Relaxed structures from a DFT study of interstitial H in amorphous In-W-Zn oxide (In:W:Zn = 3:1:2)

They can include metastable forms and reference structures, such as a clean host or a free molecule. Learned potentials proposed many of the starting structures, and made any amorphous part.

A periodic cell (HIn30O95W10Zn20, charge -1), relaxed in r2SCAN:
156
Lattice="12.5461 0 0 0 12.5461 0 0 0 12.5461" pbc="T T T"
O 6.906 1.134 0.013
O 2.504 4.943 0.07
O 11.273 1.416 0.239
O 6.591 3.602 0.231
O 4.313 0.651 0.408
O 9.658 8.588 0.398
O 7.482 10.826 0.423
Zn 6.398 5.524 0.624
O 1.544 1.983 0.703
O 11.477 10.721 0.745
W 5.344 2.084 0.816
O 11.93 4.505 0.775
In 1.78 8.704 0.817
O 7.324 8.06 0.96
O 1.593 11.029 0.963
O 4.687 6.286 1.073
O 4.932 10.48 1.052
O 9.394 12.536 1.348
O 1.16 6.628 1.413
In 5.037 8.336 1.445
O 4.256 3.302 1.53
O 9.421 2.789 1.63
H 8.197 4.707 2.001
Zn 3.451 5.049 1.983
In 9.136 7.305 1.954
In 6.289 11.864 2.024
W 10.384 1.272 2.052
O 7.782 5.565 2.204
O 0.1 8.955 2.233
O 12.273 0.286 2.264
In 3.179 11.027 2.286
O 6.032 1.473 2.424
W 1.023 2.17 2.369
Zn 10.624 4.299 2.392
W 12.393 10.883 2.395
O 3.127 8.865 2.494
O 1.687 3.791 2.716
O 11.823 2.709 2.777
O 10.718 6.237 2.841
Zn 12.476 7.21 3.099
O 4.564 11.976 3.318
O 2.014 1.154 3.447
O 5.697 7.876 3.365
O 1.343 10.96 3.588
O 8.915 8.539 3.668
O 11.185 10.856 3.658
O 10.144 0.886 3.802
O 3.255 5.794 3.83
O 7.189 11.153 3.766
O 5.822 4.145 4.108
Zn 6.564 9.371 4.105
O 9.428 4.136 4.181
Zn 5.766 2.205 4.339
Zn 1.659 4.854 4.393
In 3.763 7.87 4.359
In 7.54 5.148 4.459
O 0.174 6.048 4.726
O 7.499 1.635 4.942
In 10.633 5.716 5.098
Zn 4.549 5.076 5.153
O 1.896 8.268 5.287
O 4.722 9.612 5.293
In 4.628 11.713 5.333
O 4.298 1.32 5.404
In 7.961 12.221 5.413
In 11.16 12.216 5.449
O 8.685 6.548 5.537
O 10.909 7.919 5.454
W 9.256 8.7 5.452
In 2.113 1.229 5.583
O 9.428 10.492 5.647
O 1.605 3.455 5.715
In 1.395 10.175 5.677
In 9.085 2.687 5.784
O 0.027 1.186 5.861
O 7.407 8.79 5.858
O 4.74 6.859 6.093
O 2.692 11.731 6.222
Zn 12.306 3.033 6.317
O 9.607 0.658 6.436
Zn 0.975 7.001 6.376
O 12.159 10.718 6.443
O 7.536 4.359 6.546
O 10.744 4.083 6.563
O 6.261 11.78 6.633
O 4.109 3.883 6.705
In 5.689 8.838 7.013
O 2.345 5.707 7.149
Zn 4.522 1.671 7.31
Zn 8.091 6.543 7.52
O 2.504 1.953 7.634
O 6.265 2.273 7.605
W 2.505 3.939 7.603
O 9.403 8.129 7.559
O 8.859 2.647 8.009
In 4.45 6.247 8.063
O 0.6 3.718 8.179
O 0.362 7.008 8.194
O 4.7 10.231 8.216
W 7.119 3.664 8.274
O 6.357 7.303 8.27
O 1.545 9.65 8.26
Zn 11.018 7.359 8.451
In 2.898 11.291 8.457
O 10.165 11.326 8.516
O 7.169 10.046 8.602
In 12.165 10.723 8.612
O 1.06 12.223 8.617
O 4.524 0.231 8.664
O 7.524 0.164 8.687
In 9.578 0.742 8.702
O 5.662 4.691 8.729
W 6.166 11.589 8.655
In 10.338 3.9 8.807
O 8.445 5.195 8.895
In 0.752 1.625 9.016
O 11.272 1.963 9.127
In 9.172 9.608 9.124
O 2.977 4.107 9.339
Zn 0.392 5.319 9.432
O 10.985 5.724 9.565
O 3.565 7.295 9.584
In 1.585 8.126 9.639
O 11.228 8.958 9.62
O 7.241 3.048 10.059
Zn 6.551 7.398 10.18
O 5.877 11.657 10.525
O 8.4 8.109 10.572
Zn 4.087 0.62 10.748
O 1.968 1.249 10.71
O 3.22 11.28 10.697
O 12.044 11.512 10.743
Zn 5.656 4.01 10.777
O 9.044 0.702 10.886
O 1.4 6.401 10.89
O 9.881 3.637 11.048
O 0.495 4.047 11.126
In 9.292 5.805 11.092
O 5.757 5.921 11.201
O 9.254 10.406 11.231
O 4.491 2.567 11.342
O 6.236 9.047 11.365
In 2.437 3.122 11.542
O 0.935 9.192 11.465
In 1.372 11.716 11.506
Zn 7.478 12.209 11.454
In 3.716 6.466 11.577
Zn 4.592 10.202 11.606
In 11.368 9.11 11.739
Zn 11.534 3.022 11.818
In 8.316 2.553 11.862
In 10.483 12.153 11.931
O 11.757 6.909 12.13
W 7.934 9.234 12.159
O 3.592 8.454 12.278
W 0.485 5.703 12.499

A periodic cell (HIn30O95W10Zn20, charge -1), relaxed in HSE06:
156
Lattice="12.5461 0 0 0 12.5461 0 0 0 12.5461" pbc="T T T"
O 2.513 4.949 0.067
O 11.3 1.405 0.236
O 6.617 3.6 0.205
O 4.338 0.661 0.364
O 9.64 8.595 0.394
O 7.449 10.819 0.473
Zn 6.404 5.509 0.605
O 1.577 1.96 0.721
O 11.476 10.709 0.726
W 5.377 2.07 0.777
O 11.952 4.497 0.781
In 1.767 8.694 0.823
O 7.325 8.074 0.979
O 1.593 11.024 0.969
O 4.705 6.284 1.065
O 4.896 10.461 1.083
O 9.413 -0.001 1.326
O 1.149 6.624 1.394
O 4.31 3.289 1.508
In 5.009 8.323 1.46
O 9.456 2.777 1.637
W 10.404 1.263 2.034
H 8.216 4.728 1.977
Zn 3.494 5.035 1.992
In 9.127 7.329 1.966
In 6.247 11.82 2.066
O 12.284 0.262 2.238
O 7.8 5.575 2.2
O 0.087 8.954 2.215
In 3.153 10.982 2.32
O 6.051 1.424 2.371
W 1.044 2.166 2.374
Zn 10.63 4.288 2.397
W 12.38 10.88 2.376
O 3.099 8.843 2.507
O 1.714 3.77 2.721
O 11.853 2.69 2.762
O 10.694 6.238 2.832
Zn 12.448 7.198 3.072
O 4.526 11.954 3.335
O 5.657 7.889 3.37
O 1.992 1.149 3.469
O 1.317 10.94 3.578
O 11.186 10.854 3.635
O 8.906 8.521 3.695
O 10.181 0.876 3.776
O 3.26 5.799 3.837
O 7.16 11.14 3.795
O 5.843 4.152 4.11
Zn 6.559 9.347 4.142
O 9.447 4.127 4.186
Zn 5.781 2.2 4.321
Zn 1.659 4.864 4.398
In 7.571 5.12 4.447
In 3.751 7.875 4.385
O 0.164 6.059 4.721
O 7.511 1.616 4.923
Zn 4.57 5.095 5.149
In 10.631 5.708 5.105
O 1.914 8.306 5.34
O 4.73 9.612 5.309
In 4.625 11.706 5.346
O 4.3 1.309 5.399
In 7.948 12.21 5.419
In 11.171 12.227 5.44
O 8.683 6.525 5.546
O 10.887 7.902 5.478
W 9.247 8.681 5.473
In 2.118 1.229 5.596
O 9.417 10.46 5.645
O 1.607 3.456 5.715
In 1.373 10.204 5.659
O 0.037 1.181 5.841
In 9.084 2.67 5.775
O 7.405 8.753 5.886
O 4.721 6.872 6.12
O 2.691 11.723 6.217
Zn 12.319 3.022 6.335
O 9.601 0.635 6.411
Zn 0.966 7.019 6.386
O 10.75 4.072 6.548
O 7.552 4.297 6.5
O 12.156 10.735 6.45
O 6.254 11.79 6.638
O 4.104 3.894 6.685
In 5.681 8.851 7.027
O 2.323 5.702 7.139
Zn 4.524 1.655 7.304
Zn 8.08 6.592 7.534
O 2.512 1.967 7.628
O 6.255 2.282 7.621
W 2.519 3.946 7.582
O 9.402 8.151 7.583
O 8.857 2.634 7.991
In 4.436 6.263 8.08
O 0.624 3.712 8.188
W 7.124 3.677 8.232
O 0.36 7.039 8.215
O 4.699 10.248 8.217
O 6.333 7.329 8.289
O 1.524 9.678 8.346
Zn 11.019 7.386 8.498
In 2.891 11.293 8.472
O 10.181 11.338 8.546
O 7.167 10.061 8.595
In 12.178 10.757 8.638
O 1.07 12.256 8.563
O 4.524 0.226 8.676
O 7.525 0.152 8.683
In 9.58 0.746 8.689
O 5.689 4.718 8.666
W 6.168 11.592 8.665
In 10.33 3.896 8.774
O 8.45 5.185 8.832
In 0.756 1.635 9.016
O 11.277 1.969 9.053
In 9.165 9.639 9.148
O 3.008 4.13 9.297
Zn 0.39 5.316 9.421
O 10.98 5.704 9.544
O 3.539 7.285 9.599
In 1.575 8.125 9.669
O 11.194 8.991 9.673
O 7.249 3.084 10.02
Zn 6.543 7.417 10.2
O 5.898 11.648 10.517
O 8.37 8.171 10.592
Zn 4.102 0.634 10.731
O 1.957 1.27 10.711
Zn 5.661 4.014 10.742
O 3.206 11.296 10.713
O 12.097 11.58 10.742
O 9.081 0.712 10.867
O 1.381 6.386 10.893
O 9.893 3.626 11.026
O 0.511 4.039 11.146
In 9.304 5.779 11.094
O 5.726 5.919 11.177
O 9.169 10.47 11.247
O 4.482 2.592 11.333
O 6.214 9.052 11.41
O 0.907 9.145 11.494
In 1.392 11.781 11.549
Zn 7.522 12.182 11.461
In 2.442 3.118 11.57
In 3.712 6.466 11.587
Zn 4.566 10.211 11.635
In 8.312 2.553 11.786
Zn 11.532 3.029 11.835
In 11.369 9.056 11.778
In 10.507 12.155 11.911
O 11.745 6.867 12.133
W 7.906 9.248 12.181
O 3.573 8.438 12.298
O 6.902 1.167 12.465
W 0.489 5.689 12.492

A periodic cell (HIn30O95W10Zn20, charge -1), relaxed in r2SCAN:
156
Lattice="12.5461 0 0 0 12.5461 0 0 0 12.5461" pbc="T T T"
W 0.608 5.799 0.044
O 3.694 8.396 0.062
O 11.46 1.36 0.244
O 6.746 3.614 0.158
O 4.426 0.627 0.364
O 12.441 4.263 0.49
O 9.575 8.721 0.488
O 7.499 10.997 0.561
O 1.662 2.001 0.666
W 5.5 2.034 0.734
Zn 6.608 5.493 0.682
O 11.448 10.68 0.858
In 1.867 8.716 1.064
O 1.639 10.989 1.096
O 7.206 8.329 1.153
O 4.864 6.196 1.278
O 4.928 10.411 1.29
O 9.492 0.091 1.488
O 9.638 2.852 1.479
O 4.445 3.29 1.467
O 1.248 6.662 1.533
In 5.101 8.247 1.791
W 10.566 1.363 2.031
O 7.868 5.796 2.131
In 9.042 7.57 2.095
Zn 9.386 4.551 2.227
In 6.308 11.781 2.182
O 12.214 0.184 2.33
O 6.175 1.41 2.332
O 0.079 8.947 2.313
W 1.384 2.445 2.359
W 12.353 10.89 2.533
In 3.194 11.029 2.476
O 2.14 4.017 2.629
Zn 4.247 4.872 2.599
O 10.541 6.233 2.747
O 3.237 8.847 2.78
O 12.206 2.73 2.883
Zn 12.323 7.168 2.98
O 2.189 1.225 3.357
O 4.575 12.079 3.426
O 5.889 7.508 3.731
O 1.335 10.959 3.693
O 10.217 1.383 3.825
O 11.158 10.832 3.825
O 8.855 8.622 3.892
O 7.13 10.991 3.919
O 5.663 4.207 4.027
O 8.895 4.244 4.121
O 3.435 5.841 4.093
In 7.225 5.633 4.221
Zn 5.696 2.22 4.318
Zn 1.691 5.032 4.354
Zn 6.642 9.18 4.355
O 0.034 6.046 4.548
In 3.666 7.845 4.663
O 7.384 1.473 4.846
In 10.522 5.573 4.823
Zn 12.184 2.597 5.034
O 1.498 3.25 5.34
In 9.054 2.541 5.355
O 1.77 8.331 5.392
O 4.776 9.572 5.358
In 4.652 11.702 5.424
O 0.07 0.807 5.544
O 4.297 1.312 5.465
Zn 4.749 5.172 5.529
O 8.778 6.546 5.53
In 7.904 12.124 5.501
In 2.14 1.136 5.568
O 10.986 7.974 5.551
W 9.324 8.635 5.681
In 1.369 10.242 5.777
In 11.102 11.961 5.759
O 10.876 3.725 5.863
O 9.362 10.457 5.858
O 7.39 8.592 6.154
Zn 0.579 7.126 6.273
O 2.735 11.695 6.319
O 9.542 0.636 6.442
O 1.917 5.608 6.392
O 4.464 6.969 6.506
O 6.76 4.999 6.595
O 3.941 3.834 6.653
O 12.136 10.473 6.684
O 6.251 11.761 6.708
W 2.196 4.04 7.197
In 5.546 8.847 7.212
Zn 7.686 6.744 7.273
Zn 4.415 1.81 7.376
O 6.254 2.402 7.358
O 8.786 3.241 7.486
O 2.367 2.056 7.585
O 9.451 8.15 7.674
O 0.38 3.753 7.848
In 10.774 3.715 8.032
W 7.033 3.792 8.072
O 0.363 7 8.198
O 4.703 10.352 8.335
In 4.323 6.198 8.449
O 6.156 7.376 8.519
O 1.017 12.303 8.545
Zn 11.036 7.335 8.554
O 1.578 9.679 8.573
O 10.238 11.29 8.593
In 2.877 11.362 8.64
O 4.517 0.335 8.681
O 7.504 0.353 8.654
In 9.549 0.674 8.704
O 7.227 10.188 8.72
W 6.188 11.679 8.723
O 11.208 1.854 8.809
In 12.24 10.705 8.848
O 5.504 4.567 8.909
O 2.647 4.706 8.852
O 8.122 5.614 8.869
H 9.097 5.518 8.989
In 0.79 1.702 9.061
O 10.77 5.473 9.162
Zn 0.391 5.129 9.303
In 9.205 9.611 9.259
O 7.41 3.155 9.821
In 1.475 8.04 9.792
O 11.225 8.887 9.854
O 3.407 7.249 9.953
Zn 7.075 6.953 10.149
O 0.651 3.317 10.479
O 5.916 11.838 10.556
O 2.208 1.097 10.714
O 8.393 8.239 10.719
Zn 4.22 0.586 10.789
Zn 5.818 3.994 10.81
O 0.774 6.242 10.796
O 3.246 11.171 10.846
O 9.222 0.751 10.874
O 12.218 11.473 10.909
O 10.079 3.67 11.184
O 4.54 2.627 11.307
O 5.957 5.925 11.339
O 9.075 10.607 11.254
In 2.496 3.062 11.519
In 9.709 5.74 11.484
O 6.204 9.251 11.468
Zn 7.62 12.205 11.452
In 8.431 2.615 11.685
Zn 11.725 2.874 11.665
O 0.939 8.838 11.731
In 1.508 11.905 11.733
In 3.985 6.486 11.84
Zn 4.497 10.126 11.848
In 11.416 8.956 12.002
In 10.56 12.103 11.998
W 7.82 9.367 12.238
O 6.982 1.242 12.327
O 2.463 5.056 12.28
O 11.574 6.792 12.54

A periodic cell (HIn30O95W10Zn20, charge -1), relaxed in HSE06:
156
Lattice="12.5461 0 0 0 12.5461 0 0 0 12.5461" pbc="T T T"
W 0.571 5.818 0
O 6.795 3.6 0.116
O 3.706 8.386 0.085
O 11.478 1.371 0.227
O 4.416 0.656 0.315
O 12.445 4.286 0.461
O 9.566 8.695 0.52
O 7.513 10.992 0.545
O 1.716 2.021 0.697
W 5.554 2.007 0.668
Zn 6.591 5.451 0.692
O 11.455 10.651 0.853
In 1.878 8.707 1.079
O 1.66 10.974 1.078
O 7.203 8.366 1.196
O 4.859 6.178 1.293
O 4.945 10.396 1.3
O 9.517 0.12 1.452
O 4.588 3.23 1.548
O 1.185 6.67 1.496
O 9.717 2.867 1.554
In 5.097 8.223 1.809
W 10.605 1.362 2.011
O 6.418 1.258 2.054
In 8.992 7.564 2.138
O 7.79 5.815 2.218
In 6.334 11.719 2.205
O 12.229 0.156 2.288
Zn 9.264 4.537 2.253
O 0.096 8.952 2.323
W 1.458 2.447 2.382
W 12.371 10.879 2.514
In 3.219 11.037 2.457
O 2.204 4.016 2.647
Zn 4.264 4.853 2.634
O 10.502 6.23 2.74
O 3.244 8.862 2.777
O 12.273 2.699 2.856
Zn 12.279 7.16 2.949
O 2.227 1.221 3.382
O 4.596 12.068 3.433
O 1.354 10.963 3.658
O 10.271 1.336 3.812
O 5.868 7.515 3.757
O 11.196 10.832 3.811
O 8.877 8.628 3.91
O 7.158 10.967 3.93
O 5.646 4.257 4.143
O 3.395 5.9 4.085
O 8.847 4.244 4.152
In 7.216 5.666 4.317
Zn 1.666 5.046 4.364
Zn 6.648 9.17 4.386
O 12.539 6.07 4.547
Zn 5.696 2.382 4.733
In 3.643 7.89 4.667
O 7.37 1.46 4.801
In 10.516 5.524 4.785
Zn 12.212 2.538 4.975
In 9.063 2.495 5.282
O 1.5 3.235 5.325
O 1.779 8.386 5.424
O 4.78 9.58 5.362
In 4.645 11.7 5.433
O 0.096 0.767 5.545
Zn 4.652 5.268 5.545
O 8.861 6.569 5.532
In 7.883 12.117 5.501
In 2.148 1.146 5.609
O 4.285 1.287 5.556
O 11.027 8.098 5.587
W 9.353 8.646 5.684
In 1.348 10.297 5.727
In 11.095 11.961 5.731
O 10.884 3.663 5.767
O 9.359 10.462 5.854
O 7.4 8.574 6.166
Zn 0.575 7.171 6.269
O 2.735 11.691 6.329
O 9.528 0.616 6.423
O 1.861 5.598 6.392
O 4.408 7.013 6.547
O 3.903 3.838 6.603
O 6.795 5.12 6.591
O 12.163 10.532 6.697
O 6.246 11.775 6.711
O 6.215 2.512 7.234
W 2.189 4.05 7.198
In 5.55 8.842 7.197
Zn 7.761 6.813 7.342
O 8.753 3.292 7.375
Zn 4.401 1.796 7.474
O 2.373 2.07 7.614
O 9.446 8.158 7.683
O 0.388 3.704 7.827
In 10.769 3.657 7.896
W 7.039 3.857 7.997
O 0.362 7.033 8.194
O 4.721 10.358 8.31
In 4.33 6.236 8.484
O 6.149 7.412 8.541
Zn 11.026 7.311 8.553
O 10.255 11.258 8.626
O 1.041 12.305 8.585
O 4.534 0.329 8.747
O 7.491 0.356 8.67
In 9.548 0.615 8.691
O 1.574 9.688 8.671
O 7.274 10.196 8.697
In 2.889 11.339 8.668
W 6.208 11.647 8.736
O 11.171 1.841 8.769
O 2.66 4.716 8.816
O 5.513 4.599 8.857
O 8.138 5.62 8.904
In 12.259 10.708 8.861
O 10.779 5.406 8.951
H 9.108 5.481 9.027
In 0.773 1.702 9.057
Zn 0.266 5.118 9.251
In 9.224 9.585 9.293
O 7.401 3.178 9.708
In 1.456 8.002 9.8
O 11.222 8.869 9.875
O 3.384 7.231 9.986
Zn 7.049 6.971 10.176
O 0.612 3.292 10.467
O 5.938 11.711 10.54
O 2.189 1.109 10.734
Zn 4.21 0.619 10.789
Zn 5.803 3.997 10.76
O 0.731 6.188 10.753
O 8.429 8.201 10.76
O 9.27 0.737 10.865
O 3.256 11.168 10.858
O 12.247 11.442 10.934
O 4.481 2.709 11.301
O 10.022 3.773 11.26
O 5.916 5.912 11.334
O 9.093 10.583 11.274
In 8.398 2.611 11.516
In 2.449 3.082 11.51
O 6.246 9.198 11.489
Zn 7.639 12.192 11.454
Zn 11.666 2.911 11.653
In 1.531 11.918 11.729
O 0.911 8.685 11.779
In 9.546 5.753 11.851
In 3.968 6.478 11.869
Zn 4.527 10.117 11.852
O 6.854 1.306 11.958
In 11.403 8.934 12.006
In 10.594 12.097 12.001
O 2.426 5.081 12.27
W 7.842 9.356 12.267
O 11.496 6.751 12.481

A periodic cell (In30O95W10Zn20), relaxed in r2SCAN:
155
Lattice="12.5461 0 0 0 12.5461 0 0 0 12.5461" pbc="T T T"
O 11.324 1.529 0.162
O 6.668 3.62 0.197
O 4.344 0.626 0.36
O 12.407 4.31 0.48
O 9.585 8.703 0.531
O 1.606 1.924 0.628
O 7.498 10.992 0.576
W 5.411 2.035 0.733
Zn 6.499 5.471 0.746
O 11.446 10.685 0.77
In 1.9 8.746 0.992
O 1.636 11.003 1.073
O 7.227 8.384 1.234
O 4.787 6.219 1.304
O 4.958 10.45 1.254
O 9.509 0.037 1.432
O 9.472 2.795 1.464
O 4.371 3.28 1.497
O 1.196 6.718 1.452
In 5.097 8.271 1.766
W 10.515 1.353 1.999
O 7.871 5.779 2.076
In 9.043 7.533 2.134
O 12.189 0.203 2.198
Zn 9.38 4.514 2.208
In 6.272 11.823 2.232
W 1.308 2.39 2.319
O 0.054 8.969 2.253
O 6.086 1.417 2.353
W 12.341 10.89 2.475
In 3.172 11.042 2.464
O 2.05 3.967 2.591
Zn 4.189 4.861 2.596
O 10.546 6.202 2.715
O 3.231 8.86 2.727
O 12.132 2.706 2.857
Zn 12.338 7.177 2.943
O 2.138 1.203 3.337
O 4.541 12.041 3.464
O 5.876 7.5 3.718
O 11.126 10.869 3.749
O 1.286 10.967 3.667
O 10.146 1.367 3.782
O 8.86 8.627 3.884
O 7.125 10.981 3.921
O 5.651 4.205 4.025
O 8.876 4.234 4.107
O 3.393 5.82 4.075
In 7.217 5.611 4.229
Zn 5.677 2.207 4.317
Zn 1.656 4.986 4.315
Zn 6.628 9.171 4.348
O 0.029 6.05 4.503
In 3.665 7.825 4.614
In 10.511 5.584 4.801
O 7.353 1.432 4.858
Zn 12.17 2.586 5.009
O 1.498 3.21 5.32
O 1.772 8.34 5.317
O 4.766 9.544 5.342
In 9.012 2.526 5.356
O 0.057 0.796 5.505
O 4.306 1.285 5.486
Zn 4.729 5.155 5.508
O 8.743 6.533 5.518
In 4.662 11.678 5.461
In 7.904 12.095 5.518
In 2.139 1.105 5.563
O 10.949 7.914 5.576
W 9.288 8.613 5.675
In 11.102 11.941 5.701
O 10.858 3.727 5.821
In 1.354 10.229 5.79
O 9.372 10.43 5.861
Zn 0.633 7.099 6.204
O 7.394 8.597 6.163
O 2.733 11.671 6.319
O 9.552 0.598 6.422
O 1.887 5.543 6.352
O 4.439 6.927 6.488
O 6.804 4.947 6.643
O 3.953 3.836 6.667
O 12.106 10.46 6.673
O 6.277 11.66 6.748
W 2.187 3.978 7.162
In 5.509 8.775 7.174
Zn 4.466 1.806 7.393
Zn 7.779 6.668 7.396
O 6.287 2.39 7.455
O 8.808 3.041 7.517
O 2.397 2.027 7.57
O 9.454 8.096 7.694
O 0.366 3.66 7.816
In 10.747 3.734 7.96
O 0.471 7.05 8.131
W 7.084 3.806 8.156
O 4.689 10.293 8.337
In 4.314 6.11 8.423
Zn 11.172 7.416 8.379
O 6.158 7.332 8.493
O 0.983 12.362 8.458
O 1.569 9.734 8.552
In 2.857 11.408 8.637
O 4.545 0.295 8.708
O 7.469 0.261 8.731
In 9.492 0.734 8.667
O 10.196 11.323 8.687
O 2.587 4.687 8.832
O 8.203 5.409 8.829
O 7.239 10.088 8.81
In 12.225 10.768 8.835
W 6.174 11.566 8.754
O 11.106 1.956 8.997
O 5.476 4.503 8.95
In 0.722 1.735 9.067
O 10.991 5.496 9.06
Zn 0.493 5.109 9.277
In 9.236 9.541 9.264
In 1.533 8.074 9.75
O 11.256 8.9 9.814
O 7.436 3.132 9.921
O 3.452 7.236 9.92
Zn 6.68 7.389 10.298
In 9.428 5.829 10.443
O 0.557 3.358 10.491
O 2.2 1.161 10.648
O 5.884 11.689 10.619
Zn 4.202 0.637 10.746
O 8.586 7.777 10.737
Zn 5.806 4.008 10.836
O 0.792 6.288 10.757
O 3.238 11.211 10.833
O 9.159 0.755 10.92
O 12.279 11.587 10.875
O 4.504 2.639 11.343
O 9.131 10.453 11.261
O 5.931 5.96 11.386
O 6.408 9.117 11.376
Zn 7.56 12.262 11.416
In 2.423 3.093 11.526
O 9.826 4.12 11.518
Zn 11.529 3.108 11.615
O 0.945 8.83 11.693
In 8.403 2.641 11.817
In 3.914 6.463 11.849
Zn 4.598 10.201 11.8
In 1.548 12.01 11.757
In 10.615 12.176 11.939
In 11.422 8.953 11.964
O 2.411 5.057 12.271
O 6.93 1.23 12.39
O 11.461 6.802 12.435
W 7.919 9.412 12.353
W 0.49 5.869 12.531
O 3.764 8.444 12.535
